compound & symmetry & theory & atomic volume [Å³ per atom] \\
\hline
Sb₄TeSe₃Br₄ & P3m1, trigonal & PET-OMAD-S+D3(BJ) (machine-learned potential) & 28.2 \\